At the r2SCAN+rVV10 level, I4/mcm Mo5Si3(100)/Fm-3m TaN(100) shows a work of separation of 3.32 J/m², a shortest distance across of 2.21 Å and a contact potential of 1.24 eV.
At the r2SCAN+rVV10 with HSE06 band edges level, the NaF(001)–Al(111) interface shows an electron barrier of 2.58 eV.
According to r2SCAN+rVV10, the LaAlO3(11−20)–In(101) interface has a spacing of 2.29 Å.
According to r2SCAN+rVV10 with HSE06 band edges, Fd-3m Ge(100) with a R-3m KYS2(0001) overlayer, lattice match 2 has a valence offset (film less substrate) of -0.551 eV and a conduction offset (film less substrate) of 2.03 eV.
At the r2SCAN+rVV10 level, Fm-3m Ni(111) on Fm-3m NiSi2(111) shows a work of separation of 3.62 J/m², a shortest distance across of 2.09 Å and a contact potential of 0.254 eV.
At the r2SCAN+rVV10 with HSE06 band edges level, I-4 Cu2ZnSnS4(001) with a Cmc21 SrBi2Ta2O9(100) overlayer, lattice match 3 shows a valence offset (film less substrate) of -2.38 eV and a conduction offset (film less substrate) of 0.0232 eV.
At the r2SCAN+rVV10 level, P63/m Ca5P3O12F(0001)/Pn-3m SiC2N4(111) shows a work of separation of 0.867 J/m², a shortest distance across of 1.64 Å and an interface dipole of -0.835 eV.
At the r2SCAN+rVV10 level, Fd-3m Ge(100) on R-3m Al4C3(0001) shows a work of separation of 0.774 J/m², a shortest distance across of 2.23 Å and an interface dipole of 1.07 eV.
At the r2SCAN meta-GGA level, TiY on top of a-ZrO2 (remark: a learned potential made the glass; this method failed a lab check: effective work function on HfO₂) shows an effective work function of 3.61 eV.
According to r2SCAN+rVV10, Fm-3m Cu(110) on Pm-3m Ca3SnO(110) (remark: this method failed a lab check: work of separation) has a work of separation of 1.92 J/m².
At the r2SCAN meta-GGA level, the interface between W and GaSb(110) shows an interface energy of 1.66 J/m².
As measured, Au on ZnTe has a Schottky barrier for holes of 0.65 eV (p-type). According to r2SCAN with HSE06 band edges, Au on ZnTe(001) (remark: this method failed a lab check: a barrier's change between two contacts on one III–V crystal; this method failed a lab check: a barrier's change between two nitrides or other such compounds on Si or Ge) has an electron barrier of 1.22 eV and a hole barrier of 0.740 eV.